When MoF6 adsorbed on a full inhibitor layer of ethanol (bound by EtOH + OH* → C2H5O* + H2O; 5.4 per nm²) on a-Al2O3 with an OH site density of 7.2 sites/nm² (1.11 nm² periodic slab model) is calculated with rev-vdW-DF2//r2SCAN+rVV10 (remark: not checked against measurements; one patch of a glass that a learned potential made; the adsorbed precursor has a lower state, perhaps behind a barrier; the slab has a lower form), the adsorption energy for molecular (undissociated) adsorption, negative if favourable is -0.33 eV.

When S substituting for Ru at the coincidence interface of RuAl(110) with Si-terminated 3C-SiC(111) (one solute atom per 1.64 nm², matched at 13:20 surface cells, rotated by 16.1°, SiC strained by 0.8% and -1.3%) is calculated with r2SCAN (remark: this method missed its lab check; an idealized interface, with no sites tried inside the SiC; the host has moments that may be an artifact; includes a transfer of charge that parted faces wouldn't have), the Rice-Wang strengthening energy per solute atom (positive = strengthening, negative = embrittling), solute remaining on the SiC surface is -2.32 eV and the areal change in work of separation caused by the solute (negative if embrittling), solute on the SiC fracture surface is -0.23 J m-2.

When gaseous MoO2(NHSi(OSiH3)3)Br is calculated with ωB97X-D3(BJ), the electric dipole moment is 3.37 D.

When clean NiSi(010) with adsorbed NF3, face indexed in Pnma with b the shortest axis (non-dissociative adsorption, θ = 0.89 nm⁻²) is calculated with r2SCAN+rVV10 (remark: the thin slab distorts; the surface is metastable, as it has a lower form; at best metastable, as a reacted form is lower in r2SCAN+rVV10), the net charge of the adsorbed species by Bader partitioning is -0.10 e and the ΔΦ_ads is -0.21 eV.

We ran LAK on r2SCAN geometries on an In atom (neighbours O at 2.14, 2.14, 2.14, 2.22, 2.24 and 2.32 Å; nearest metal Zn at 3.17 Å; 4.65 Å from the defect) at an O vacancy (charge +1; the missing O was bonded to 1 In, 1 Ga and 1 Zn; nearest metals Ga at 1.7 Å, Zn at 2.0 Å, In at 2.1 Å, In at 3.2 Å and Zn at 3.5 Å) in amorphous In-Ga-Zn oxide (In:Ga:Zn = 2:3:1) (remark: a learned potential made the glass; this form is never the stable one in HSE06) and found that its s-orbital spin population in the atom's PAW sphere is 0.002 electrons, its atomic p spin population (PAW sphere) is 0.001 electrons and its atomic d spin population ρ_d within the PAW radius is 0.000 electrons.

When Cu(hfac)(vtms) adsorbed on Cu(111) (hfac: hexafluoroacetylacetonate, vtms: vinyltrimethylsilane, SiC5H12) is calculated with rev-vdW-DF2 (remark: this method missed its lab check), the E_ad (negative = bound) is -1.21 eV and the formation energy (against Cu(s), CH4(g), SiH4(g), H2O(g), HF(g) and H2(g)) is 11.71 eV.

When a Si dangling bond (backed by two Si and one O) with added CH3 near the interface of HfO2/SiO2 on Si(001) (in the silicon, 0.6 Å away from interface 1 with SiO2, top (001) face) is calculated with HISS (remark: one site in one model; the site was built around H, so may be tight; a lower structure may be missing; not checked against measurements), the E_b (positive if bound) relative to an isolated CH3 radical at fixed charge 0 is 2.80 eV, the binding energy (positive if bound) relative to a free CH3 radical (Fermi level at the VBM of Si) is 2.30 eV, the binding energy (positive if bound) relative to a free CH3 radical (Fermi level at mid-gap of Si) is 2.80 eV and the binding energy (positive if bound) relative to a free CH3 radical (Fermi level at the CBM of Si) is 2.80 eV.

When an O atom (neighbours Zn at 2.14 Å (which has 4 O), In at 2.28 Å (6 O), In at 2.30 Å (6 O), In at 2.33 Å (6 O), In at 2.42 Å (6 O)) in amorphous InGaZnO4 quenched at 3 K/ps (melt-quench model no. 4, without defects) is calculated with r2SCAN (remark: not checked against measurements; a learned potential made the glass), the initial-state contribution to the O 1s binding energy shift from the average over O atoms in the defect-free film is 0.07 eV.

When Pt13In9 (C2/m) (relaxed using the r2SCAN functional, b the shortest axis and a the longest) is calculated with PBEsol + Boltzmann transport with a constant mean free path (remark: the same calculation in r2SCAN missed its lab check; the mean Hall coefficient's sign depends on the scattering that is assumed), the direction-averaged initial slope dρ_H/dB of the ordinary Hall resistivity at 295 K (negative if electron-like) is -1.53 ×10⁻¹⁰ m³/C.

When an ordered monolayer of the aminosilane C16H34F3NSi (O-H* + R-SiMe2(NMe2) → O-SiMe2R* + HNMe2, R = 12,12,12-trifluorododecyl) on α-SiO2(0001) (quartz) bearing 9.7 geminal Si-OH groups per nm² (molecular coverage 2.44 nm⁻², 2 per periodic cell) is calculated with optB88-vdW on rev-vdW-DF2 geometries (remark: this kind of calculation missed its lab check; such changes were mostly too negative), the work function change upon coating (vacuum level shift, no band bending) is 0.02 eV.

We ran HSE06 ΔSCF on r2SCAN+rVV10 geometries on a C atom (bonded to H, N and C; one of 2 alike) of intact adsorbed pyridine on bare m-HfO2(-111) surface (surface coverage 0.76 nm⁻²) (remark: its lab check passed, but had no case like this) and found that its carbon 1s ionisation energy referred to the adsorbate-free surface's vacuum level after calibration against a single measured line is 291.55 eV.

We ran rev-vdW-DF2 on r2SCAN+rVV10 geometries on In adatom on free-standing 1H-phase MoS2 monolayer with three missing S columns about a single ring (remark: not checked against measurements) and found that its energy barrier for passing through the monolayer from the landing site is 2.34 eV and its E_b for penetration through the sheet, from the most stable site is 2.42 eV.

When RuBr(CO)2 → Ru(CO)2 + Br (gas phase) is calculated with PBE0-D3(BJ)//ωB97X-D3(BJ) (remark: not checked against measurements), the BDE(0 K) is 3.51 eV.

We ran r2SCAN+rVV10 on the surface obtained by adsorbing 10.1 HCl per nm² on the bare (111) face of bixbyite-structured In2O3 (in-plane supercell area: 1.78 nm2) (remark: a rebuilt layer, which a real surface needn't reach) and found that its ⟨q_Bader⟩ before modification, surface O sites taking up 1 added H is -1.26 e, its q_O from Bader analysis, averaged over surface O with 1 bonded added H, after modification is -1.28 e, its average initial length of the O–In back bonds left unbroken by the modification, for surface O atoms that bond to 1 added H is 2.161 Å and its ⟨d(O–In)⟩ of the intact back bonds after modification for surface O bonded to 1 of the added H atoms is 2.219 Å.

When the point defect Ir_Zr in monoclinic zirconium dioxide (P21/c) (Δμ_i = 0 for all elements, relative to the elemental phases) is calculated with r2SCAN with HSE06 band edges (remark: not checked against measurements), the midgap formation energy is 10.26 eV and the favoured charge state with the Fermi energy at the middle of the band gap is 0.00 e.

We ran rev-vdW-DF2 on TaHCl4_ads → TaCl4_ads + H_ads on aluminum-terminated Al3Ta(110) (remark: this method puts whole depositions too far uphill; the program warned about an electronic state) and found that its reaction energy E_rxn, non-interacting separate adsorbates is -0.09 eV.